## hydroxylated monoclinic HfO2(001) surface (7.6 bridging OH/nm²), N atom (in C2H6HfN; bonded to 2 C and Hf) of the adsorbed product of the step O-H* + (O)2Hf(NMe2)2* → (O)3Hf(NMe2)* + HNMe2 (earlier: Hf(NMe2)4 binds at O-H and loses NMe2 as HNMe2, then the grafted group loses NMe2 as HNMe2 to another O-H), θ = 0.95 nm⁻²
r²SCAN+rVV10 results
remark: the product may have lower forms
bond distance R(N–C): 1.45 Å
bond distance R(N–Hf): 2.03 Å
height above the topmost non-hydrogen atom of the adsorbate-free surface: 2.8 Å

## hydroxylated anatase TiO2(001) surface (4.7 terminal OH/nm²), N atom (in C4H13N2Si; bonded to 2 C and Si) of the adsorbed product of the step O-H* + SiH(NMe2)3 → O-SiH(NMe2)2* + HNMe2, θ = 0.78 nm⁻²
r²SCAN+rVV10 results
remark: the real surface's full reconstruction is left out; the product may have lower forms
bond distance R(N–C): 1.45 Å
bond distance R(N–Si): 1.70 Å
height above the topmost non-hydrogen atom of the adsorbate-free surface: 2.7 Å

## Si(100)-(2×1), with one OH and one H on each dimer, and every OH on the same side of the row, N atom (in C4H12NSi; bonded to 2 C and Si; accepting an H bond from O) of the adsorbed product of the step O-H* + SiH2(NEt2)2 → O-SiH2(NEt2)* + HNEt2, coverage 0.85 per nm²
r²SCAN+rVV10 results
remark: the surface is metastable, as it has a lower form; the product may have lower forms
bond distance R(N–C): 1.48 Å
bond distance R(N–Si): 1.75 Å
accepted H-bond length (H···acceptor, O donor): 1.73 Å
height above the topmost non-hydrogen atom of the adsorbate-free surface: 1.8 Å